DFT results

N at the coincidence interface of Ir(111) with β-Si3N4(0001), one solute atom per 1.60 nm², matched at 25:3 surface cells, rotated by 30°, Si3N4 strained by 3.2% and 3.2% / DFT-PBEsol (remark: not checked against measurements; an idealized interface, with no sites tried inside the Si3N4; may include a gain of the host's own) / min E_seg vs. interstitial solute in bulk Ir (E_seg < 0: segregation favored) -2.89 eV